According to Stillinger-Weber (force field), Hg3Zn4Te7 (#160) (R3m-ordered, unlike-pair fraction 43%) has a shear modulus (Hill average) of 17.57 GPa, a Young's modulus (Hill average) of 47.05 GPa, an elastic constant C11 of 79.09 GPa, an elastic constant C12 of 38.46 GPa, an elastic constant C13 of 33.22 GPa and an elastic constant C33 of 70.84 GPa.
At the MACE-MPA-0 (machine-learned potential) level, ZrFeRhGa (#216) shows a shear modulus (Hill average) of 64.69 GPa, a Young's modulus (Hill average) of 171.2 GPa, an elastic constant C11 of 219.6 GPa, an elastic constant C12 of 132.9 GPa, an elastic constant C44 of 84.66 GPa and a Poisson's ratio (Hill average) of 0.324.
At the r²SCAN level, cesium sodium scandium chloride double perovskite (in the Cs2NaTbCl6 lattice) shows a shear modulus (Hill average) of 9.96 GPa, a Young's modulus (Hill average) of 24.36 GPa, an elastic constant C11 of 27.83 GPa, an elastic constant C12 of 8.06 GPa and an elastic constant C44 of 10.01 GPa.
At the PET-MAD-S 1.6 (machine-learned potential) level, NaAlAs (#12) shows a shear modulus (Hill average) of 13.50 GPa, a Young's modulus (Hill average) of 36.36 GPa, a Poisson's ratio (Hill average) of 0.347, a longitudinal speed of sound in a polycrystal of 4.289 km/s, a transverse speed of sound in a polycrystal of 2.077 km/s and an elastic Debye temperature of 247.7 K.
At the PBEsol level, Mg3Zn2S2Te3 (#44) shows a shear modulus (Hill average) of 16.19 GPa, a Young's modulus (Hill average) of 43.75 GPa, a Poisson's ratio (Hill average) of 0.351, a longitudinal speed of sound in a polycrystal of 4.180 km/s and a transverse speed of sound in a polycrystal of 2.002 km/s.
According to PET-OMat-S (machine-learned potential), Cr5NiTe8 (#10) has a shear modulus (Hill average) of 26.84 GPa, a Young's modulus (Hill average) of 67.76 GPa, a Poisson's ratio (Hill average) of 0.262, a longitudinal speed of sound in a polycrystal of 3.528 km/s, a transverse speed of sound in a polycrystal of 2.003 km/s and an elastic Debye temperature of 230.7 K.
At the PET-OMat-S (machine-learned potential) level, TiNbCo4 (#91) shows a shear modulus (Hill average) of 104.5 GPa, a Young's modulus (Hill average) of 266.1 GPa, a highest zone-centre vibration of the computed cell of 358.2 cm⁻¹, an energy relative to the F-43m order of 3.934 meV/atom, a Poisson's ratio (Hill average) of 0.273 and a longitudinal speed of sound in a polycrystal of 6.319 km/s.
At the EAM (force field) level, CoPt3 (#65) shows a shear modulus (Hill average) of 79.51 GPa, a Young's modulus (Hill average) of 217.9 GPa, a Poisson's ratio (Hill average) of 0.370, a longitudinal speed of sound in a polycrystal of 4.490 km/s, a transverse speed of sound in a polycrystal of 2.037 km/s and an elastic Debye temperature of 284.0 K.
According to PET-OMat-S (machine-learned potential), Ta2CoNiSi2 (#166) has a shear modulus (Hill average) of 63.13 GPa, a Young's modulus (Hill average) of 168.0 GPa, an elastic constant C11 of 233.5 GPa, an elastic constant C12 of 117.8 GPa, an elastic constant C13 of 133.7 GPa and an elastic constant C33 of 255.0 GPa.
According to SevenNet-0 (machine-learned potential), Ac2SeH4 (#166) has a shear modulus (Hill average) of 22.69 GPa, a Young's modulus (Hill average) of 61.95 GPa, an elastic constant C11 of 122.2 GPa, an elastic constant C12 of 61.41 GPa, an elastic constant C13 of 47.13 GPa and an elastic constant C33 of 133.9 GPa.
At the SevenNet-l3i5 (machine-learned potential) level, TiNb5Al2 (#115) shows a shear modulus (Hill average) of 52.58 GPa, a Young's modulus (Hill average) of 140.6 GPa, an elastic constant C11 of 221.3 GPa, an elastic constant C12 of 109.3 GPa, an elastic constant C13 of 100.2 GPa and an elastic constant C33 of 228.0 GPa.
According to r²SCAN, BaSiO3 (barium metasilicate) (#166) has a shear modulus (Hill average) of 95.35 GPa, a Young's modulus (Hill average) of 235.8 GPa, an elastic constant C11 of 275.6 GPa, an elastic constant C12 of 100.3 GPa and an elastic constant C13 of 43.78 GPa.
At the MACE-MPA-0 (machine-learned potential) level, rock-salt AlP (Fm-3m) shows a shear modulus (Hill average) of 51.36 GPa, a Young's modulus (Hill average) of 130.8 GPa, an elastic constant C11 of 175.5 GPa, an elastic constant C12 of 56.90 GPa, an elastic constant C44 of 46.65 GPa and a Poisson's ratio (Hill average) of 0.274.
According to SevenNet-0 (machine-learned potential), RbNaRuF6 (#149) has a shear modulus (Hill average) of 8.24 GPa, a Young's modulus (Hill average) of 21.99 GPa, an elastic constant C11 of 35.30 GPa, an elastic constant C12 of 19.57 GPa, an elastic constant C13 of 16.81 GPa and an elastic constant C33 of 26.18 GPa.
According to r²SCAN, Cs2AgCoCl6 (#164) (in the Rb2AgCoCl6 lattice) has a shear modulus (Hill average) of 6.10 GPa, a Young's modulus (Hill average) of 16.18 GPa, an elastic constant C11 of 39.19 GPa, an elastic constant C12 of 12.93 GPa and an elastic constant C13 of 0.88 GPa.
At the MACE-MPA-0 (machine-learned potential) level, BaBi2O6 (#162) shows a shear modulus (Hill average) of 24.66 GPa, a Young's modulus (Hill average) of 65.24 GPa, an elastic constant C11 of 130.9 GPa, an elastic constant C12 of 73.59 GPa, an elastic constant C13 of 32.22 GPa and an elastic constant C33 of 67.26 GPa.